Simulation summary

| formula | case | functional | remark | result |
|---|---|---|---|---|
| bare W(110) slab | reaction [C4H9S]* + MoO2(acac)2 → acac* + [C4H9S]MoO2(acac) (MoO2(acac)2 = bis(acetylacetonato)dioxomolybdenum) at a full inhibitor layer of butanethiol (bound by BuSH → C4H9S* + ½ H2; 6.1 per nm²), 1.48 nm² slab cell, gas phase at 10 Pa | transition-state theory on optB88-vdW//r2SCAN+rVV10 | not checked against measurements; from a constrained structure, not a true saddle; its electronic state is in doubt; with estimated vibrations | common logarithm of the forward reaction rate coefficient (per second, from the adsorbed state) at 250 °C -72.1 |
| a-HfO₂ surface covered with fluorine at 6.7 atoms/nm² | reaction MoO2Cl2 → MoO2Cl* + Cl* at a full inhibitor layer of (dimethylamino)trimethylsilane (bound by SiMe3(NMe2) + F* → C2H6N* + SiC3H9F; 2.5 per nm²), less one molecule per cell,, 1.19 nm² slab cell, gas phase at 10 Pa | transition-state theory on rev-vdW-DF2//r2SCAN+rVV10 | not checked against measurements; one patch of a glass that a learned potential made; the slab has a lower form; with estimated vibrations | common logarithm of the forward reaction rate coefficient (per second, from the adsorbed state) at 400 °C 6.4 |
| amorphous SiO₂ film surface with an areal OH density of 4.1/nm² | reaction O-[C5H10F3Si]* + MoCl5 → O-MoCl4* + [C5H10F3Si]Cl at a full inhibitor layer of (dimethylamino)dimethyl(3,3,3-trifluoropropyl)silane (bound by SiMe2(C2H4CF3)(NMe2) + H* → SiC5H10F3* + C2H7N; 2.1 per nm²), less one molecule per cell,, 1.45 nm² slab cell, gas phase at 10 Pa | transition-state theory on rev-vdW-DF2//r2SCAN+rVV10 | not checked against measurements; one patch of a glass that a learned potential made; the slab has a lower form; with estimated vibrations | common logarithm of the forward reaction rate coefficient (per second, from the adsorbed state) at 400 °C -3.7 |
| bare Ru(0001) slab | reaction Ru(tmm)(CO)3 → Ru(tmm)(CO)2* + CO* (Ru(tmm)(CO)3 = tricarbonyl(trimethylenemethane)ruthenium) at a full inhibitor layer of butanoic acid (bound by nPrCOOH → C4H7O2* + ½ H2; 6.3 per nm²), 1.57 nm² slab cell, gas phase at 10 Pa | transition-state theory on rev-vdW-DF2//r2SCAN+rVV10 | not checked against measurements; a surface atom is drawn up, over an unknown barrier; from a constrained structure, not a true saddle; the inhibitors move aside, over an unknown barrier; the top may be a constrained point on the way into the layer; with estimated vibrations | common logarithm of the forward reaction rate coefficient (per second, from the adsorbed state) at 250 °C -52.6 |
| OH-terminated a-MoO₃ (4.1 OH/nm²) as a model for molybdenum native oxide | reaction O-H* + Ru(EtCp)(dmpd) → O-Ru(dmpd)* + EtCpH (Ru(EtCp)(dmpd) = (2,4-dimethylpentadienyl)(ethylcyclopentadienyl)ruthenium), 1.46 nm² slab cell, gas phase at 10 Pa | transition-state theory on optB88-vdW//r2SCAN+rVV10 | r2SCAN+rVV10 missed its lab check on sticking probabilities; a spin crossing wasn't calculated; an approximate top, which may be no true saddle; an electron probably moves on adsorption; its electronic state is in doubt; one patch of a glass that a learned potential made; the adsorbed molecule is an ion; the path was followed in a higher electronic state; with estimated vibrations | common logarithm of the forward reaction rate coefficient (per second, from the adsorbed state) at 250 °C -2.0 |
| OH-functionalized 4H-SiC(0001) with one group on each top-layer Si atom | reaction O-H* + Mo(PhEt)2 → O-Mo(PhEt)(PhEt·H)* (Mo(PhEt)2 = bis(ethylbenzene)molybdenum), 0.98 nm² slab cell, gas phase at 10 Pa | transition-state theory on rev-vdW-DF2//r2SCAN+rVV10 | this method missed its lab check on sticking probabilities; a lower path may exist; an electron probably moves on adsorption; crowded by its periodic images; on the hexagonally stacked one of this polytype's two terraces; with estimated vibrations | common logarithm of the forward reaction rate coefficient (per second, from the adsorbed state) at 250 °C -10.0 |
| amorphous Si3N4 with 4.3 NH2 and 4.3 NH per nm² | reaction Ru(acac)2(CO)2 → Ru(acac)2(CO)* + CO (Ru(acac)2(CO)2 = bis(acetylacetonato)dicarbonylruthenium), 2.33 nm² cell, gas at 10 Pa | transition-state theory on rev-vdW-DF2//r2SCAN+rVV10 | this method missed its lab check on sticking probabilities; its edge-sharing tetrahedra may be unusually reactive; one patch of a glass that a learned potential made; the saddle may be that of another motion; the slab has a lower form; with estimated vibrations | common logarithm of the forward reaction rate coefficient (per second, from the adsorbed state) at 250 °C -8.3 |
| bare Cu(111) slab | reaction [CH3S]* + Ru(tmm)(CO)3 → [CH3S]Ru(tmm)(CO)2* + CO (Ru(tmm)(CO)3 = tricarbonyl(trimethylenemethane)ruthenium) at a full inhibitor layer of methanethiol (bound by MeSH → CH3S* + ½ H2; 6.1 per nm²), less one molecule per cell,, 1.48 nm² slab cell, gas phase at 10 Pa | transition-state theory on optB88-vdW//r2SCAN+rVV10 | not checked against measurements; an unconfirmed saddle; with estimated vibrations | common logarithm of the forward reaction rate coefficient (per second, from the adsorbed state) at 250 °C -4.6; log10 γ (γ = reaction probability per collision) at 250 °C -14.3 |
| amorphous WO₃ slab with a surface OH density of 4.1 per nm², modeling the native oxide on tungsten | reaction O-[C5H13O2Si]* + HfCl4 → O-HfCl3* + [C5H13O2Si]Cl at a full inhibitor layer of trimethoxy(propyl)silane (bound by Si(nPr)(OMe)3 + H* → SiC5H13O2* + CH4O; 2.0 per nm²), 1.46 nm² slab cell, gas phase at 10 Pa | transition-state theory on ωB97M-V//r2SCAN+rVV10 | not checked against measurements; from a constrained structure, not a true saddle; one patch of a glass that a learned potential made; with estimated vibrations | common logarithm of the forward reaction rate coefficient (per second, from the adsorbed state) at 250 °C -9.7 |
| (110)-oriented Mo with a (2×1) superstructure of O in threefold hollows (one O per two surface Mo atoms) | reaction Hf(NMe2)4 → HfC6H18N3* + C2H6N* (Hf(NMe2)4 = tetrakis(dimethylamido)hafnium) at a full inhibitor layer of aniline (bound by aniline → C6H6N* + ½ H2; 3.9 per nm²), 1.82 nm² slab cell, gas phase at 10 Pa | transition-state theory on rev-vdW-DF2//r2SCAN+rVV10 | not checked against measurements; from a constrained structure, not a true saddle; the inhibitors move aside, over an unknown barrier; with estimated vibrations | common logarithm of the forward reaction rate coefficient (per second, from the adsorbed state) at 250 °C -37.3 |
| clean C54-TiSi₂(001) | reaction Si-[C3H9Si]* + Hf(NMe2)4 → Si-Hf(NMe2)3* + [C3H9Si]NMe2* (Hf(NMe2)4 = tetrakis(dimethylamido)hafnium) at a full inhibitor layer of (dimethylamino)trimethylsilane (bound by SiMe3(NMe2) → SiC3H9* + C2H6N*; 1.3 per nm²), 1.57 nm² slab cell, gas phase at 10 Pa | transition-state theory on r2SCAN+rVV10 | not checked against measurements; the slab has a lower form; with estimated vibrations | common logarithm of the forward reaction rate coefficient (per second, from the adsorbed state) at 250 °C -9.1 |
| amorphous Al₂O₃ film surface with an areal OH density of 7.2/nm² | reaction Si3H8 → SiH(SiH3)2* + H* (with one of the surface's OH pulled off it and onto the Si in the product's settled form, so that the unit has no bond to the surface), 1.11 nm² slab cell, gas phase at 10 Pa | transition-state theory on HSE06-D3(BJ)//r2SCAN+rVV10 | r2SCAN+rVV10 missed its lab check on sticking probabilities; a higher saddle may lie on the way; includes a surface proton's move; one patch of a glass that a learned potential made; the slab has a lower form; with estimated vibrations | common logarithm of the forward reaction rate coefficient (per second, from the adsorbed state) at 250 °C -3.2 |
| bare Pt(111) | reaction Ru(EtCp)(NC4H4) → C11H12NRu* + H* (by C-H scission; Ru(EtCp)(NC4H4) = (ethylcyclopentadienyl)(pyrrolyl)ruthenium), 1.07 nm² cell, gas at 10 Pa | transition-state theory on optB88-vdW//r2SCAN+rVV10 | r2SCAN+rVV10 missed its lab check on sticking probabilities; a lower, reacted state exists; its electronic state is in doubt | common logarithm of the forward reaction rate coefficient (per second, from the adsorbed state) at 250 °C 10.9; decadic logarithm of the reverse reaction rate constant, k in s⁻¹, at 250 °C 6.0; log10 γ (γ = reaction probability per collision) at 250 °C 0.0 |
| TiN(100) (clean surface) | reaction [C4H7O]* + MoO2Cl2 → Cl* + [C4H7O]MoO2Cl* at a full inhibitor layer of butanal (bound by butanal → C4H7O* + ½ H2; 5.6 per nm²), 1.78 nm² slab cell, gas phase at 10 Pa | transition-state theory on rev-vdW-DF2//r2SCAN+rVV10 | not checked against measurements; from a constrained structure, not a true saddle; its electronic state is in doubt; the top may be a constrained point on the way into the layer; with estimated vibrations | common logarithm of the forward reaction rate coefficient (per second, from the adsorbed state) at 400 °C 2.2 |
| 2×1 reconstruction of the Si₀.₅Ge₀.₅ (100) surface terminated with one hydrogen per dimerized atom | reaction Si-H* + HfCp(NMe2)3 → Si-NMe2* + HfH(C5H5)(NMe2)2 (HfCp(NMe2)3 = (cyclopentadienyl)tris(dimethylamido)hafnium), 1.22 nm² slab cell, gas phase at 10 Pa | transition-state theory on rev-vdW-DF2//r2SCAN+rVV10 | this method missed its lab check on sticking probabilities; one random arrangement of the alloy; with estimated vibrations | common logarithm of the forward reaction rate coefficient (per second, from the adsorbed state) at 250 °C 3.4 |